Calculations on BaRb2S4Zn2 in C2/m with SevenNet-0 (machine-learned potential) yield a modulus of rigidity (Hill average) of 11.31 GPa, a Young's modulus (Voigt–Reuss–Hill average) of 29.47 GPa, a VRH Poisson's ratio of 0.303, a polycrystalline longitudinal elastic wave velocity vl of 3.347 km s⁻¹, an aggregate shear-wave velocity VS of 1.780 km s⁻¹ and a θD from elastic constants of 192.0 K.